We ran DD-PBE0 on HSE06 geometries on Mo_Ti in rutile (TiO2) (charge 0, spin 1, about C2h symmetry, nucleus: Ti with 6 O at 1.89 to 2.00 Å, 2.97 Å from the atom with the most spin, mean of 2 alike) (remark: hardly checked against measurements for such a metal) and found that its ⁴⁷Ti isotropic hyperfine coupling constant is -2.86 MHz and its dipolar hyperfine constant T for ⁴⁷Ti (A∥ = a_iso + 2T) is 0.06 MHz.
We ran LAK with a full core hole on r2SCAN geometries on a hydroxyl's O at interstitial H (charge +1) in In-Ga-O in the amorphous phase (In:Ga at. ratio 1:2) (remark: such values missed their lab check; a learned potential made the glass; some sites aren't minima in HSE06; some sites include a lasting rearrangement of the glass) and found that its displacement of the oxygen K-edge absorption threshold energy from the same atom's defect-free value, maximum over 32 sites is 2.96 eV, its 1σ width of the distribution of O K-edge absorption onset shifts over 32 sites is 0.47 eV, its shift of the O K-edge absorption onset relative to the same atom without the defect, mean over the 7 sites bonded to 2 Ga is 1.86 eV, its O K-edge XANES onset energy shift with respect to the same atom in the defect-free host, averaged over the 7 sites where the absorber is bonded to 2 In and 1 Ga is 1.93 eV, its O K-edge XANES onset energy shift with respect to the same atom in the defect-free host, averaged over the 10 sites where the absorber is bonded to 1 In and 1 Ga is 1.76 eV and its O K-edge XANES onset energy shift with respect to the same atom in the defect-free host, averaged over the 4 sites where the absorber is bonded to 1 In and 2 Ga is 1.83 eV.